First-principles data

* NbV$_3$O$_{10}$ in Pm, #6: PBEsol (remark: doubtful: it includes the strain energy of another functional's geometry) formation energy referenced to the Pmmn phases of V$_2$O$_5$ and Nb$_2$O$_5$ 15.47 meV atom⁻¹